Compound; Space group; Theory; Mean distance from Ag to its nearest neighbour [Å]; Mean distance from Au to its nearest neighbour [Å]
AuAg3C4N4S4; #6; DFT (PBEsol); 2.129; 2.049